DFT results

HSE06 ΔSCF on r2SCAN+rVV10 geometries predicts that a surface Al atom (bonded to 3 O, and to F of the adsorbate; 0.2 Å above the adsorbate-free surface's top heavy atom) beside reacted SiMe3F (split into C2H6FSi (on Al and O) and CH3 (on Al)) on clean α-Al<sub>2</sub>O<sub>3</sub>(0001) (coverage 0.73 × 10¹⁴ cm⁻²) (remark: its lab check passed, but had no case like this; other products may be lower) has a ΔBE(Al 2p3/2) vs. the substrate peak of 0.34 eV.